Computed values

H:Si₀.₅Ge₀.₅(100)-2×1 with both atoms of every dimer singly H-terminated, band of the bend of GeH bonded to Ge and two Si (2 modes per cell) at the reacting site before the step Si-H* + Hf(NMe2)4 → Si-Hf(NMe2)3* + HNMe2, slab model with a cell area of 1.2 nm²
functional: rev-vdW-DF2
remark: one random arrangement of the alloy
harmonic band position averaged over modes with intensities as weights: 534 cm-1

polar orthorhombic (Pca21) ZrO2 with Y on 6.25% of the cation sites and Nb on 6.25% of the cation sites, stress-free, one quasi-random Zr28Y2Nb2O64 cell
functional: r2SCAN+rVV10
effective coordination number of O: 3.3
average bond length of O: 2.141 Å

H-containing amorphous SiOCN (11 at.% H, simulated as Si₄₀O₄₀N₁₈C₁₀H₁₄), one Cl2 molecule, guest in the most stable position of one cell, its centre 3.25 Å from the nearest atom of the empty glass, nearest guest–host pair Cl–H at 2.90 Å
functional: r2SCAN on r2SCAN+rVV10 geometries
remark: not checked against measurements; the glass is a bond-switching model; for the intact gas, which may also react with the glass
incorporation energy relative to the isolated gas species (negative if bound): -0.15 eV

amorphous SiO₂ surface with an OH density of 4.1 nm⁻², reaction O-H* + SiH3(NSi2H6) → O-SiH2(NSi2H6)* + H2, 1.45 nm² periodic slab model
functional: r2SCAN+rVV10
remark: one patch of a glass that a learned potential made; the slab has a lower form
lower limit on the imaginary-mode wavenumber at the TS: 815 cm-1

TeZn (F-43m, #216), vacant Te site at the coherent twin boundary lying on the (111) plane, rotation twin, q = 0
functional: r2SCAN meta-GGA
relaxation volume Ω_rel in the bulk-like region distant from the fault: -13.5 Å^3

the aqueous cleavage of the Ga-N bond of Ga(OH)2(H2O)-NH2 (a cluster model of GaN) by HF, 3 further explicit waters, etchant at 1 mol/L, a path on which the metal first binds the new group
functional: ωB97M-V/SMD//B3LYP-D4
remark: this method missed its lab check; includes the metal's uptake of water; the metal may hold too few waters
Gibbs free energy of the reactant complex relative to the separated reactants at 25 °C: 17.8 kJ mol⁻¹
Gibbs free energy of the first transition state (Ga-F bond formation and 3 H transfers) relative to the separated reactants at 25 °C: 23.6 kJ mol⁻¹
relative Gibbs energy ΔG of the intermediate (bond uncleaved, incoming non-water group bound to the metal, 25 °C, separated reactants as zero): -9.4 kJ mol⁻¹
G_rel(TS2) at 25 °C (Ga–N bond rupture, isolated reactants = 0): 31.9 kJ mol⁻¹
free energy of the product complex with respect to the isolated reactants at 25 °C: -12.1 kJ mol⁻¹

Pd/Si-terminated Fe2P-type Pd2Si(0001) with one adsorbed C atom per cell, cut with its top layer 1.75 Å above the next (Pd/Si) layer, termination variant 1, 145 Å² surface cell
functional: r2SCAN + Boltzmann transport
remark: this method missed its lab check on pure metals
surface diffuseness 1 − p (0 = fully specular): 0.618
thickness-normalised excess resistivity Δρ·d for one surface of a thick film: 30.83 μΩ cm nm
defect cross-section for diffuse scattering: 80.8 Å²
resistivity-thickness product increment from surface defects, per unit areal density (1 nm⁻²), referenced to the clean surface: 40.32 μΩ cm nm

GaSb (F-43m), antiphase boundary on (110), with 2×10²⁰ free holes per cm³
functional: r2SCAN meta-GGA
expansion normal to the fault plane: 0.016 Å

Ir₂Y₅ (C2/c, #15), r²SCAN geometry, b < c < a setting
functional: HSE06 + Boltzmann transport with a constant mean free path
remark: not checked against measurements
transverse orbital magnetoresistance Δρ/ρ at Bλ = 100 T nm (averaged over three axes): 4.5 %
transverse orbital magnetoresistance Δρ/ρ at Bλ = 1000 T nm (averaged over three axes): 98 %
longitudinal Lorentz-force magnetoresistance Δρ/ρ_0 (three-axis mean, B × mean free path = 100 T nm): 2.2 %
longitudinal Lorentz-force magnetoresistance Δρ/ρ_0 (three-axis mean, B × mean free path = 1000 T nm): 35 %

monoclinic O₂Zr (P2₁/c, #14), C-for-Zr substitution (C_Zr), zero net charge, vacancy-interstitial-type complex with carbon off-center, concentration 1x10^20 cm^-3
functional: r2SCAN + T-matrix and Boltzmann transport
remark: this method missed its lab check; the host's anharmonic force constants fit less well than usual
average phonon-defect scattering rate at 1.5 THz: 8.5 ns⁻¹
average phonon-defect scattering rate at 2 THz: 28 ns⁻¹
average phonon-defect scattering rate at 3 THz: 130 ns⁻¹
average phonon-defect scattering rate at 4 THz: 170 ns⁻¹
average phonon-defect scattering rate at 6 THz: 220 ns⁻¹
average phonon-defect scattering rate at 8 THz: 220 ns⁻¹

clean C54-TiSi₂(001), Si atom (in H7NSi3; bonded to 2 H and N, and to Ti of the surface) of reacted trisilylamine (split into H8NSi3 (on Si and Ti) and H (on Si and Ti)), 0.64 nm⁻² coverage
functional: PBEsol ΔSCF on r2SCAN+rVV10 geometries
remark: its lab check passed, but had no case like this; the thin slab distorts; the surface is metastable, as it has a lower form; other products may be lower
Si 2p3/2 core-level binding energy relative to E_F (calibrated against one experimental peak): 99.95 eV
E_B(Si 2p3/2) − E_B(substrate Si 2p3/2): 0.79 eV

gas-phase dissociative electron attachment e⁻ + SiMe2(OH) → SiMe2⁻ + OH
functional: ωB97M-V//ωB97X-D3(BJ)
remark: not checked against measurements
thermodynamic threshold energy at 0 K: 3.85 eV

Ir (Fm-3m, #225), C-O pair, with C interstitial and O substituting off-center for Ir,, supercell with 108 lattice sites
functional: r2SCAN meta-GGA
remark: not checked against measurements; may include binding to the vacancy beside O; the interaction reaches far, so further shells and periodic images may matter; only an order of magnitude, with no vibrational entropy
log₁₀ K_pair at 100 °C (dilute-limit equilibrium ratio of pair concentration to the product of isolated-solute concentrations, all per host atom): 16.7
log₁₀ K_pair at 400 °C (dilute-limit equilibrium ratio of pair concentration to the product of isolated-solute concentrations, all per host atom): 9.5

4H-CSi (P6₃mc, #186), Au interstitial defect (Auᵢ)
functional: DD-RSH-CAM
remark: a lower state may be missing; a charge may not be stable; the guest may have taken a host atom's site; this method missed its lab check
most positive thermodynamically stable charge state: 3 e

glassy Ga₂O₃, O atom (neighbours Ga at 1.82 Å (which has 4 O), Ga at 1.87 Å (5 O), Ga at 1.94 Å (5 O); 3.14 Å from the defect) at an O vacancy (charge +2; the missing O was bonded to 3 Ga; nearest metals Ga at 1.8 Å, Ga at 2.2 Å, Ga at 2.4 Å, Ga at 2.4 Å and Ga at 3.2 Å)
functional: r2SCAN with half a core hole
remark: such values missed their lab check; a learned potential made the glass; includes a lasting rearrangement of the glass
chemical shift of the O K absorption edge onset vs. the same atom with the defect absent: 0.62 eV
centre-of-gravity shift of the O K-edge absorption spectrum with respect to the same atom in the defect-free cell: 0.65 eV

H_O (one H on an O site) in amorphous InGaZnO₄, site neighbors: 3 × In and 1 × Ga, 4-site mean, Fermi level: CBM, references: ½O₂, ½H₂
functional: HSE06 hybrid DFT
remark: a learned potential made the glass; not checked against measurements
formation energy at charge +1: 3.20 eV

amorphous Al₂O₃ surface with an OH density of 7.2 nm⁻², reaction C4H11O3Si* + H* → Si(nBu)(OH)3 at a full inhibitor layer of butyltrihydroxysilane (bound by Si(nBu)(OH)3 + OH* → SiC4H11O3* + H2O; 3.6 per nm²), 1.11 nm² periodic slab model
functional: transition-state theory on ωB97M-V//r2SCAN+rVV10
remark: r2SCAN+rVV10 missed its lab check on layers' densities and losses; one patch of a glass that a learned potential made; the slab has a lower form; with estimated vibrations
log10 of the site-normalised net rate (s⁻¹) at 150 °C, parallel reactions not considered: -11.7
log10 of the site-normalised net rate (s⁻¹) at 250 °C, parallel reactions not considered: -5.8
log10 of the site-normalised net rate (s⁻¹) at 350 °C, parallel reactions not considered: -1.8
log10 of the site-normalised net rate (s⁻¹) at 450 °C, parallel reactions not considered: 1.0

oxygen vacancy in TiN(001)/a-HfO₂/TiN(001) stack (+5.2 O/nm²), site coordinated to 1 Hf and 1 Ti, 2.1 Å from the electrode's surface plane at interface 1, 8.6×10¹³ cm⁻²
functional: LAK
remark: one site in one model; only its sign was checked against measurements
electron injection barrier shift (positive = EWF increase): -0.24 eV

clean Si(001)-(2×1) surface with rebonded SB step edges, reaction SiHCl3(g) → SiCl3* + H* (dissociative adsorption) at two neighbouring rebonded atoms at a step's foot (bare Si and bare Si), 4.73 nm² simulation cell
functional: r2SCAN+rVV10
remark: not checked against measurements; a structure isn't fully relaxed; the steps were kept buckled, though a level form with spins is lower in some methods
reaction energy from separated reactants to product: -2.69 eV

single gas-phase pair of neutral Lu and Ir atoms, lowest-energy state found, zero impact parameter, as a function of c.m. collision energy
functional: scalar-relativistic CCSD(T)
remark: not checked against measurements; lacks spin-orbit coupling, which matters here
minimum internuclear distance at a collision energy of 1 eV: 1.726 Å
minimum internuclear distance at a collision energy of 3 eV: 1.680 Å

atomic C on the stepped Mo(321) surface, most favorable site, 1.8 C atoms nm⁻²
functional: RPBE on rescaled rev-vdW-DF2 geometries
remark: the same calculation in rev-vdW-DF2 missed its lab check on pure metals
C adatom binding energy (gas reference: CH₄ − 2 H₂, exothermic negative): 1.34 eV

clean ruthenium (0001) surface, reaction RuO4 → RuO3* + O* at a full inhibitor layer of butanal (bound by butanal → C4H7O* + ½ H2; 3.8 per nm²), 1.57 nm² periodic slab model
functional: r2SCAN+rVV10
remark: the inhibitors move aside, over an unknown barrier
shorter reacting Ru-O distance at the transition state: 2.12 Å
longer of the two reacting Ru-O distances at the TS: 2.28 Å
distance between the two reacting ruthenium atoms at the transition state: 2.54 Å

CH3C(O)CHC(CH2)O adsorbed on Al/Sc-terminated Al3Sc(111)
functional: r2SCAN+rVV10//rev-vdW-DF2
remark: the same calculation in rev-vdW-DF2 missed its lab check
ΔE_form with CH₄, H₂O and H₂ gases as the energy reference: 3.87 eV

first transition state in the aqueous cleavage of the Si-O bond of SiF2-O in the ring SiF2O(SiH2O)2 (a cluster model of strained SiO2) by F⁻, 3 further explicit waters, etchant at 1 mol/L, associative path; at this point: Si-F forms
functional: B3LYP-D4/C-PCM
internuclear distance of the scissile Si–O bond to the leaving group: 1.624 Å
imaginary frequency magnitude: 112 cm-1
Si···F distance for the bond being formed: 2.321 Å
angle between the forming bond and the leaving-group bond: 80 °